Sr4AgAuO4F2 (space group C2/m) by mBJ (remark: doubtful) => conduction-band effective mass 1.92 m0
intermetallic PdRu (space group P-6m2), 3 + 3 superlattice by N12 => DOS within ~0.4 eV of E_F 1.130 states/eV per atom
Mg2YSiGe (space group Cmme), 2 + 2 superlattice by PET-OMat-S (machine-learned potential) => bulk elastic modulus 63 GPa
intermetallic TaNbMo6 (space group P4/mmm), 1 + 1 superlattice by MACE-MPA-0 (machine-learned potential) => cell volume per atom 16 Å³ per atom
SrEuCa2Mg2P2As2 (space group Cm), 1 + 1 superlattice by GGA-PBEsol => cell volume per atom 25 Å³ per atom
YGaGe2 (yttrium gallium germanide) (space group P4/mmm) by HSE06 hybrid DFT => bulk elastic modulus 77 GPa
intermetallic Hf3Al (space group Pmmn) by r2SCAN meta-GGA => volumetric mass density 11.47 g cm⁻³, mean distance to the closest neighbouring atom 2.974 Å, unit-cell edge length a 4.985 Å, b 5.957 Å, c lattice constant 5.485 Å, mean Hf–neighbor distance (12 nearest neighbors) 3.072 Å
Sc2Ir4SnGe (space group P4/mmm), 1 + 1 superlattice by r2SCAN meta-GGA => volumetric mass density 13.77 g cm⁻³, mean distance to the closest neighbouring atom 2.734 Å, unit-cell edge length a 4.222 Å, c lattice constant 7.106 Å, mean Sn–neighbor distance (12 nearest neighbors) 2.869 Å, mean Ge–neighbor distance (12 nearest neighbors) 2.800 Å